formula & symmetry & case & theory & remark & result & lab value \\
\hline
LiNCO & #63 & - & GW (G0W0@PBE) & - & theoretical band gap 7.42 eV & - \\
H2MgO2 & Cm & - & r²SCAN & - & formation energy per atom -1.86 eV/atom & H2MgO2 (trigonal, P-3m1): formation enthalpy = -924.7 kJ/mol (298 K) \\
TiTaWPt & #99 & - & HSE & - & theoretical band gap 0.00 eV & - \\
CaYZn & #107 & - & GGA-PBEsol & - & D(E) averaged from about 0.2 eV below to about 0.2 eV above EF 1.117 states/eV per atom; ⟨vF⟩ 2.119 10⁵ m/s; GH 22.91 GPa; modulus of elasticity (Hill average) 57.11 GPa; elastic stiffness constant C11 62.46 GPa; elastic stiffness constant C12 26.74 GPa & - \\
W3P & Pm-3n & - & optB88-vdW & - & theoretical band gap 0.00 eV & W3P (I-4): band gap = 0 eV (a metal, no gap) \\
ilmenite NaNbO3 & - & +2% (0001) biaxial strain & HSE & - & theoretical band gap 5.50 eV & unstrained NaNbO3 (Pbcm): band gap = 3.28 eV (approximate) \\
CrGa & #198 & - & HSE & not the ground state; doubtful & D(E) averaged from about 0.2 eV below to about 0.2 eV above EF 0.544 states/eV per atom & - \\
Al4GaNAs4 & #82 & - & GGA-PBEsol & - & transverse sound velocity vt of the polycrystalline aggregate 3.349 km/s; ΘD (elastic) 412.4 K & - \\
Y4Si3GeO14 & Pm & - & SOGGA11 & doubtful & directionally averaged hole effective mass (harmonic mean) 5.855 mₑ & - \\
Ta2TiN3 & #190 & - & r²SCAN & - & D(E) averaged from about 0.4 eV below to about 0.4 eV above EF 0.246 states/eV per atom & - \\
Al4Se3O2 & #12 & - & r²SCAN & - & mean distance between the oxygen site and the 4 closest atoms 1.996 Å & - \\
NaLiCdO2 & P3m1 & +1.5% biaxial strain in the (11-20) plane & AM05 & - & volume 13.0 Å³ per atom & - \\